Calculated properties

When 2% biaxially compressed free-standing ML 2H-MoS$_{2}$ containing one P_S defect is calculated with HSE06 hybrid DFT (remark: such sites, shapes and spins missed their lab check), the distance from the P atom to its nearest neighbour, Mo (charge +1) is 2.45 Å, the Bader charge of the P atom (charge +1) is -0.32 e, the net spin moment (charge 0) is 1 μB, the distance from the P atom to its nearest neighbour, Mo (charge 0) is 2.41 Å, the Bader charge of the P atom (charge 0) is -0.37 e and the net spin moment (charge -1) is 0.0 μB.